* ZrRuP (space group P31m), neutral P-on-Ru antisite, 27-atom cell, from the pure elements: GGA-PBE (remark: doubtful: it includes the strain energy of another functional's geometry) formation enthalpy 1.17 eV
* alpha-AlF3 (space group R-3c), neutral Al vacancy, 32-atom cell, Al-rich: GGA-PBE formation enthalpy 17.66 eV
* Ge3Si3N8 (space group P-6), neutral Si-on-Ge antisite, 28-atom cell, from the pure elements: PET-OMat-S (machine-learned potential) formation enthalpy -2.43 eV
* tetragonal SnSiGe$_{2}$ (space group No. 115), neutral Sn interstitial, 32-atom supercell, elemental reference states: revPBE+D3(BJ) (remark: doubtful: it includes the strain energy of another functional's geometry) formation enthalpy 3.35 eV